Q: What does MACE-MPA-0 (machine-learned potential) give for BaCu4P2 (R-3m, #166) (remark: without LO-TO splitting)?
A: The maximum zone-center phonon frequency (no LO-TO splitting) is 265 cm⁻¹.